Computed values

Calculations on WNb3C2N2 (space group Pmm2) with PBEsol yield a ΔH_f of -0.69 eV atom⁻¹.

Calculations on Ti4PN2S (space group P-6m2) with PBEsol yield a N(E) within ~0.2 eV of E_F of 0.375 states/eV per atom, a Voigt–Reuss–Hill shear modulus of 138.7 GPa, a modulus of elasticity (Hill average) of 340.1 GPa, a second-order elastic constant C11 of 352.4 GPa, a second-order elastic constant C12 of 104.9 GPa and a second-order elastic constant C13 of 144.3 GPa.

Calculations on Sr6S5Se (space group C2/m) with MACE-MPA-0 (machine-learned potential) yield a Voigt–Reuss–Hill shear modulus of 31.53 GPa, a modulus of elasticity (Hill average) of 77.11 GPa, a VRH Poisson's ratio of 0.223, a v_L (polycrystal) of 4.871 km/s, a polycrystalline transverse sound velocity of 2.909 km/s and a θ_D^el of 314.1 K.

Calculations on NbZrGe2Sb2 (space group P4mm) with PET-MAD-S 1.6 (machine-learned potential) yield a V/N of 20.2 Å³ per atom.

Calculations on Sc2FeRuIn2 (space group Amm2) (+2.4% uniaxial strain along [100]) with r²SCAN yield a strain energy of 5.132 meV per atom and an applied uniaxial stress (σ > 0 for tension) of 3.878 GPa.

Calculations on Zn2GeSiN4 (space group I-4) with mBJ (remark: doubtful) yield a hole effective mass (harmonic mean over directions) of 1.520 m_e.

With rSCAN, we obtain for CsRbCaBr4 (space group I4mm) (on the lattice of CsRbCaCl4) a calculated band gap E_g of 5.07 eV.

With HSE06, we obtain for SnIn2ZnN4 (space group I-4) a V/N of 14.4 Å³ per atom.

With r²SCAN, we obtain for SnGe2C2 (space group Imm2) a calculated density of 5.919 g/cm^3, a mean nearest-neighbor separation of 2.116 Å, a length of lattice vector a of 3.510 Å, a b-axis lattice constant of 3.534 Å, a c of 26.05 Å and an average of the 4 shortest interatomic distances from the C site of 2.012 Å.

Calculations on Ru2TaZr (space group P4/mmm) with LDA yield a V/N of 15.9 Å³ per atom.

Calculations on TiZrSe2Te2 (space group P3m1) with vdW-DF2 yield a calculated band gap E_g of 0.00 eV.

Calculations on lead aluminate (space group P6_322) with MACE-MPA-0 (machine-learned potential) yield a ΔH_f of -2.58 eV atom⁻¹.